Computed values

According to HISS, the (001) face of KMnO4 (permanganate of potash) (space group Pnma) (3.7 Å film) has an electron affinity of 4.9 eV. At the HSE03 level, a two-dimensional structure of CdI2 (cadmium diiodide) (space group P-3m1) (2 layers) shows an electron affinity of 3.7 eV. At the HSE06 level, the ordered Hg0.5Zn0.5Se (010) surface (space group Cm) (6.2 Å film) shows an electron affinity of 4.0 eV. According to HISS, the (010) surface of Li4CuNCl2 (space group Immm) (14.7 Å film) has an electron affinity of 1.3 eV. At the HISS level, the (100) surface of Cd2Zn3S4Se (space group Imm2) (7.9 Å film) shows an electron affinity of 3.5 eV. At the PBEsol+D3(BJ) level, the SrAl2As2 (11-20) surface (space group P63/mmc) (4.0 Å film) shows an electron affinity of 2.6 eV. At the SCAN+rVV10 level, the GaAl4As4Sb (100) surface (space group I-4m2) (6.1 Å film) shows an electron affinity of 5.0 eV. At the HSE12s level, the Sn3Sb2Se6 (10-11) surface (space group P-31m) (9.3 Å film) (remark: doubtful: this k-mesh is coarse for a metal) shows an electron affinity of 3.7 eV. At the HSE06 level, the CdHg2S3 (100) surface (space group Imm2) (8.3 Å film) shows an electron affinity of 4.4 eV. According to PBEsol, the (010) face of Ca2SiO4 (calcium orthosilicate) (space group C2/c) (11.0 Å film) has an electron affinity of 2.7 eV. According to PBEsol, the (100) surface of YAlN2 (space group Pna21) (11.9 Å film) has an electron affinity of 1.7 eV. At the r²SCAN+D3(BJ) level, the (100) surface of BaLaNO (space group Pca21) (7.4 Å film) shows an electron affinity of 1.0 eV.